First-principles data

r2SCAN + SOC run on GeP3 (space group R-3m, rhombohedral) (remark: The undoped crystal's own electrons and holes change the coefficient by 10 μV/K or more up to 10²¹ per cm³ at 300 K, up to 10²¹ at 600 K and up to 10²¹ at 900 K, and the second set's often at heavier doping and lower temperature too. Those values hang on the overlap, and on giving electrons and holes the same relaxation time. r2SCAN can close a real gap. HSE06 gives these bands no gap) finished: thermopower S (undoped, a direction, 300 K) = 4 uV/K, thermopower S (undoped, a direction, 600 K) = 8 uV/K, thermopower S (undoped, a direction, 900 K) = 12 uV/K, thermoelectric power of the undoped crystal parallel to the c axis at 300 K = 2 uV/K, thermoelectric power of the undoped crystal parallel to the c axis at 600 K = 4 uV/K, thermoelectric power of the undoped crystal parallel to the c axis at 900 K = 6 uV/K
r2SCAN + SOC run on SrRh2Ge2 (space group I4/mmm, tetragonal) (remark: The undoped crystal's own electrons and holes change the coefficient by 10 μV/K or more up to 10²¹ per cm³ at 300 K, up to 10²¹ at 600 K and up to 10²¹ at 900 K, and the second set's often at heavier doping and lower temperature too. Those values, of which some even have their sign reversed, hang on the overlap, and on giving electrons and holes the same relaxation time) finished: intrinsic Seebeck coefficient at 300 K = -1 uV/K, intrinsic Seebeck coefficient at 600 K = -2 uV/K, intrinsic Seebeck coefficient at 900 K = -2 uV/K
r2SCAN + SOC run on Cu2CdSiSe3S (space group Cm, monoclinic) (remark: The undoped crystal's own electrons and holes change the coefficient by 10 μV/K or more up to 10¹⁸ per cm³ at 900 K, and the second set's often at heavier doping and lower temperature too. Those values hang on the gap, and on giving electrons and holes the same relaxation time. r2SCAN usually makes a gap too narrow. HSE06 gives these bands a gap of 1.64 eV) finished: intrinsic Seebeck coefficient at 600 K = -530 uV/K, intrinsic Seebeck coefficient at 900 K = -350 uV/K
r2SCAN + SOC run on Cu2HgGeTe2S2 (space group Fmm2, orthorhombic) (remark: The undoped crystal's own electrons and holes change the coefficient by 10 μV/K or more up to 10²⁰ per cm³ at 300 K, up to 10²⁰ at 600 K and up to 10²¹ at 900 K, and the second set's often at heavier doping and lower temperature too. Those values, of which some even have their sign reversed, hang on the overlap, and on giving electrons and holes the same relaxation time. r2SCAN can close a real gap. HSE06 gives these bands a gap of 0.40 eV) finished: intrinsic Seebeck coefficient at 300 K = -16 uV/K, intrinsic Seebeck coefficient at 600 K = -21 uV/K, intrinsic Seebeck coefficient at 900 K = -28 uV/K
HSE run on ErAgGe (space group P-62m, hexagonal) finished: thermopower S (undoped, a direction, 300 K) = -19 uV/K, thermopower S (undoped, a direction, 600 K) = -7 uV/K, thermopower S (undoped, a direction, 900 K) = 7 uV/K, thermoelectric power of the undoped crystal parallel to the c axis at 300 K = -19 uV/K, thermoelectric power of the undoped crystal parallel to the c axis at 600 K = -23 uV/K, thermoelectric power of the undoped crystal parallel to the c axis at 900 K = -21 uV/K
r2SCAN + SOC run on HfTe5 (space group Cmcm, orthorhombic) (remark: The undoped crystal's own electrons and holes change the coefficient by 10 μV/K or more up to 10¹⁹ per cm³ at 300 K, up to 10²⁰ at 600 K and up to 10²⁰ at 900 K, and the second set's often at heavier doping and lower temperature too. Those values, of which some even have their sign reversed, hang on the gap, and on giving electrons and holes the same relaxation time. r2SCAN can close a real gap. HSE06 gives these bands a gap of 0.06 eV) finished: thermopower S (undoped, a direction, 300 K) = -31 uV/K, thermopower S (undoped, a direction, 600 K) = -22 uV/K, thermopower S (undoped, a direction, 900 K) = -5 uV/K, undoped b-axis Seebeck coefficient at 300 K = -233 uV/K, undoped b-axis Seebeck coefficient at 600 K = -229 uV/K, undoped b-axis Seebeck coefficient at 900 K = -185 uV/K
HSE06 + SOC run on beta-BaZn2As2 (space group I4/mmm, tetragonal) finished: intrinsic Seebeck coefficient at 300 K = -21 uV/K, intrinsic Seebeck coefficient at 600 K = -49 uV/K, intrinsic Seebeck coefficient at 900 K = -58 uV/K
r2SCAN + SOC run on Cu2HgSnS4 (space group Pmn2_1, orthorhombic) (remark: The undoped crystal's own electrons and holes change the coefficient by 10 μV/K or more up to 10¹⁹ per cm³ at 300 K, up to 10²⁰ at 600 K and up to 10²⁰ at 900 K, and the second set's often at heavier doping and lower temperature too. Those values, of which some even have their sign reversed, hang on the gap, and on giving electrons and holes the same relaxation time. r2SCAN usually makes a gap too narrow. HSE06 gives these bands a gap of 0.74 eV) finished: thermoelectric power of the undoped crystal parallel to the c axis at 300 K = -100 uV/K, thermoelectric power of the undoped crystal parallel to the c axis at 600 K = -92 uV/K, thermoelectric power of the undoped crystal parallel to the c axis at 900 K = -84 uV/K